Simulation summary

Task: estimate the DFT (r2SCAN) result for copper in an interstitial position in HZO [Cmmm].
Answer: net atomic charge of Cu from Bader analysis, defect charge state +2 1.10 e and net atomic charge of Cu from Bader analysis, defect charge state +1 0.67 e